Calculated properties

[DFT-HSE06] VTe2 in P63/mmc: theoretical layer band gap = 0.61 eV
[DFT-r2SCAN] (3 1 -1)-oriented Ba2LaAg5S6 surface in C2/m, outermost layer S, subsurface Ag: outer atoms move out from slab middle (S) = -0.08 Å
[DFT-r2SCAN] Bi2Te2O5(TeO3)2 in P21/c, (011) surface, ending in O over BiTeO, O and TeO: empty surface states below conduction bottom = 0.35 eV, tensile surface stress averaged over directions = 0.4 N/m
[DFT-HSE06] La2O3 in P-3m1, cobalt interstitial migration, hexagonal, charge state +1, unpaired electrons: 2: migration barrier (within the (0 0 1) plane) = 0.96 eV
[r2SCAN with HSE06 band edges] Sr3GeO5 in P4/ncc, N(O), Wyckoff position 16g (0.08, 0.66, 0.4), chemical potential limit giving the lowest defect formation energy: formation energy with Fermi level at valence band top (charge +1) = 1.75 eV, formation energy with Fermi level at valence band top (charge 0) = 2.48 eV, formation energy with Fermi level at valence band top (charge -1) = 3.95 eV
[DFT-HSE06] Al7BN8 in Cm, Na(B): transition level above valence band (+1/0) = 0.70 eV, transition level below conduction band (+1/0) = 4.36 eV, transition level above valence band (0/-2) = 1.50 eV, transition level below conduction band (0/-2) = 3.56 eV
[DFT-HSE06] MoS0.486Se1.514 in R3m, substitutionally disordered alloy: theoretical band gap = 1.4 eV
[DD-RSH-CAM] witherite (BaCO3), K(Ba) (remark: further charges may be stable): transition level above valence band (0/-1) = 2.12 eV, transition level below conduction band (0/-1) = 6.98 eV
[r2SCAN+rVV10 with HSE06 band edges] BiSe2 in C2/m, H(i), at the allowed chemical potentials that minimize its formation energy: formation energy with Fermi level at valence band top (charge +1) = 0.64 eV, formation energy with Fermi level at valence band top (charge -1) = 1.78 eV
[r2SCAN with HSE06 band edges] BaSi4O9 in P-6c2, Vac(Ba), at the allowed chemical potentials that minimize its formation energy (remark: further charges may be stable): formation energy with Fermi level at valence band top (charge +2) = 6.22 eV, formation energy with Fermi level at valence band top (charge -1) = 5.67 eV, formation energy with Fermi level at valence band top (charge -2) = 7.59 eV
[DFT-HSE06] BaZrN2 in P4/nmm, (101) surface, ending in Ba over N, from the bulk band edges: ionization potential = 3.0 eV
[DFT-r2SCAN] (0 0 1)-oriented Ag3SeF2 surface in Immm, outermost layer half a layer of AgSe, subsurface AgF: tensile surface stress averaged over directions = 1.0 N/m
[r2SCAN+rVV10 with HSE06 band edges] ordered GeTe0.5Se0.5 in R3m, N(Te), at the allowed chemical potentials that minimize its formation energy: formation energy with Fermi level in mid gap = 1.95 eV
[DFT-HSE06] Bi2Te1.467Se1.533 in R-3m, substitutionally disordered alloy: theoretical gap bowing = 0.42 eV
[DFT-r2SCAN] MgZnO2 in P3m1: volume = 12 Å³/atom
[r2SCAN+rVV10 with HSE06 band edges] Sr5P8 in C2/m, S on P's site, site 4i at 0.29 0 0.74, in the growth that favours it most: formation energy with Fermi level at valence band top (charge +1) = 0.23 eV, formation energy with Fermi level at valence band top (charge -1) = 2.54 eV
[r2SCAN with HSE06 band edges] KNa2O(OH) in I4mm, Mg on Na's site: transition level above valence band (+1/0) = 3.80 eV, transition level below conduction band (+1/0) = 0.04 eV
[DFT-r2SCAN] Ca2TiO4 in Pnma, neutral Ca vacancy, site 4a at 0 0 0, Ca-rich: unrelaxed formation energy = 10.99 eV, change of net moment = 2 μB
[DFT-r2SCAN] ordered In0.25Al0.75As in P-43m: nearest neighbours (Al–As) = 2.47 Å, nearest neighbours (In–As) = 2.61 Å
[DFT-r2SCAN] (0 1 -1)-oriented AgAuF5 surface in P-1, outermost layer F, subsurface F and AgAuF: outer atoms move out from slab middle (F) = 0.07 Å
[DFT-HSE06] NaLiB2N2H10 in P-1, C on N's site, site 2i at 0.49 0.22 0.12: transition level above valence band (+1/0) = 3.48 eV, transition level below conduction band (+1/0) = 2.09 eV, transition level above valence band (0/-1) = 3.69 eV, transition level below conduction band (0/-1) = 1.87 eV
[r2SCAN+rVV10 with HSE06 band edges] SrAuScTe3 in P21/m, Vac(Sc): transition level above valence band (0/-1) = 0.01 eV, transition level below conduction band (0/-1) = 0.68 eV, transition level above valence band (-1/-2) = 0.04 eV, transition level below conduction band (-1/-2) = 0.65 eV, transition level above valence band (-2/-3) = 0.10 eV, transition level below conduction band (-2/-3) = 0.59 eV
[DFT-HSE06] (10-14)-oriented MgVO2 surface in R-3m, outermost layer MgVO2, subsurface MgVO2, from the bulk band edges: electron affinity = -0.5 eV
[DFT-HSE06] O1-NiO2, Gd(Ni) (remark: further charges may be stable; 4f levels left out): transition level above valence band (+2/+1) = 1.40 eV, transition level below conduction band (+2/+1) = 1.08 eV, transition level above valence band (+1/-1) = 1.51 eV, transition level below conduction band (+1/-1) = 0.97 eV